{"formula": "silicon", "case": "substitutional gold adjacent to the hydrogen interstitial, charge -1, spin 1/2, about C1 symmetry, nucleus: Si with 3 Si at 2.31 to 2.36 Å, 1 Au at 2.43 Å and 1 H at 2.55 Å, 3.91 Å from the atom with the most spin", "xc": "PBEsol on HSE06 geometries", "remark": "the isotropic part lacks core polarization", "²⁹Si isotropic hyperfine coupling constant [MHz]": -50.6, "²⁹Si anisotropic hyperfine parameter b (with A∥ = a + 2b) [MHz]": -15.5}
{"formula": "4H-silicon carbide", "sg": "P6_3mc", "case": "cobalt-for-silicon substitution, 4H polytype, charge 0, spin 1/2, on the hexagonal site of Si, about Cs symmetry, nucleus: Si with 4 C at 1.88 to 1.90 Å, 3.08 Å from the atom with the most spin, mean of 2 alike", "xc": "PBEsol on HSE06 geometries", "remark": "may be spin-contaminated; the isotropic part lacks core polarization", "²⁹Si isotropic hyperfine coupling constant [MHz]": -4.48, "²⁹Si anisotropic hyperfine parameter b (with A∥ = a + 2b) [MHz]": 0.08}